DFT results

With DFT (PBEsol), we obtain for HfZrO2STe [P21] (remark: doubtful: it includes the strain energy of another functional's geometry) a ΔH_mix relative to Zr₂O₂STe (P21) and Hf₂O₂STe (P21) of -0.401 meV/atom.